polar o-Hf0.25Zr0.75O2 with 6.25% of the cations replaced by Si (fully relaxed, one Zr23Hf7Si2O64 SQS, uniform shift-across (SA) switching path through Pbcm, O passing through the cation planes) was studied in HSE06 on r2SCAN+rVV10 geometries (remark: a more distorted form of the stress-free polar phase is lower), where its calculated bandgap (at the transition state) equals 5.47 eV.

two GaSe-type In2SSe layers, Se-In-In-S (from the bottom) on S-In-In-Se (from the bottom), AbbA BccB stacked (atomic planes listed from the bottom, A/B/C for anions and a/b/c for cations) was studied in LDA (remark: not checked against measurements), where its calculated bandgap equals 1.16 eV.

a bilayer of GaSe-type GaInSe2 (Se-Ga-In-Se from the bottom) on GaSe-type GaInSe2 (Se-In-Ga-Se from the bottom) in AbbA BaaB stacking (sites lettered from the bottom, anions in capitals) was studied in HSE06 on r2SCAN+rVV10 geometries (remark: not checked against measurements), where its calculated bandgap equals 1.93 eV.

Within HSE06 on r2SCAN+rVV10 geometries, Mg-doped polar orthorhombic Hf0.5Zr0.5O2 (Pca2₁) with Mg on 6.25% of cation sites and charge-compensating vacancies on 3.12% of O sites ((111) film with εxx = εyy = +2% in the film plane, one Hf15Zr15Mg2O62 SQS supercell, homogeneous reversal, former spacer layers carrying the polarization afterwards and former polar layers acting as spacers) is found to have a calculated bandgap (at the transition state) of 5.34 eV.

BaTiO3 perovskite (2 In_Ti + 1 O vacancy per 8 f.u.) (most favorable arrangement found, P1 symmetry, no external stress) was studied in DD-PBE0 on r2SCAN+rVV10 geometries (remark: not checked against measurements), where its calculated bandgap equals 4.25 eV.

Within HSE06 on r2SCAN+rVV10 geometries, Sr/Zr co-doped CaTiO3 perovskite (1 Sr replacing Ca and 1 Zr replacing Ti per 8 f.u.) (one special quasirandom structure, stress-free, space group P1) (remark: not checked against measurements) is found to have a calculated bandgap of 4.02 eV.

Within HSE06 on r2SCAN+rVV10 geometries, Sr+Sn co-substituted GaN in the zinc blende structure (cation site fractions: Sr 12.5%, Sn 12.5%) (fully relaxed, single Ga36Sr6Sn6N48 SQS) (remark: this method missed its lab check) is found to have a calculated bandgap (counting any defect levels) of 1.52 eV.

Within HSE06 on r2SCAN+rVV10 geometries, polar orthorhombic (Pca21) HfO2 with Sc on 6.25% of the cation sites and compensating vacancies on 1.56% of the O sites ((001) film at +1% biaxial strain, one quasi-random Hf30Sc2O63 cell, uniform polarization reversal with oxygen crossing the cation planes, through Pbcm) is found to have a calculated bandgap (at the transition state) of 4.88 eV.